| Formula | Symmetry | Functional | Result |
|---|---|---|---|
| LiGeO2F | C2/m, monoclinic | r2SCAN+rVV10 | bulk modulus 106 GPa |
| AsO | P3m1, trigonal | r2SCAN | shear modulus 2 GPa; Young's modulus 5 GPa |